First-principles data

We ran DD-PBE0 on HSE06 geometries on C on O's site next to Ga on In's site in bixbyite In2O3 in Ia-3 (charge +3, spin 1/2, on the In site with 6 O at a mean 2.19 Å, about C1 symmetry, nucleus: In with 5 O at 2.08 to 2.29 Å, 6.24 Å from the atom with the most spin) (remark: probably depends on the cell's size; the isotropic part lacks core polarization) and found that its isotropic ¹¹⁵In hyperfine coupling a is 250 MHz and its axial ¹¹⁵In hyperfine coupling b (A∥ = a + 2b) is 1.73 MHz.